Calculated properties

Task: estimate the r2SCAN+rVV10 result for Ru_3 on Si(111):CH₃, one CH₃ per outermost Si atom (most favorable lying-down configuration) (remark: may include a change of the surface itself; an atom lies within the surface; the lowest form lies wholly beneath the top layer; the flat form isn't level).
Answer: shortest Ru-Ru distance in the cluster 2.82 Å, d_min to surface Si 2.31 Å, cluster-projected net spin moment, Hirshfeld scheme 0.4 μB and E_adh (vs. isolated cluster at its as-adsorbed geometry, positive if bound) 13.17 eV